Zn(N(CH3)2)(C2H5) adsorbed on Mo(110) by rev-vdW-DF2 -> shortest bond from adsorbate Zn to surface Mo 2.76 Å, shortest bond from adsorbate N to surface Mo 2.07 Å, Zn-C bond length within the adsorbate 1.98 Å, C-C bond length within the adsorbate 1.53 Å, Zn-N bond length within the adsorbate 2.36 Å, C-N bond length within the adsorbate 1.47 Å